* hexagonal ZrPtGa (P-62m, hexagonal): DFT (r2SCAN) shear modulus 77 GPa, E-modulus 200 GPa
* monoclinic NbSb2 (niobium diantimonide) (C2/m, monoclinic): DFT (r2SCAN) ΔHf -0.3 eV per atom
* cubic NiIrP6 (Pn-3, cubic): DFT (r2SCAN) shear modulus 98 GPa, E-modulus 240 GPa
* tetragonal Hg2ZnMnTe4 (I-42m, tetragonal): r²SCAN+rVV10 ΔHf -0.3 eV per atom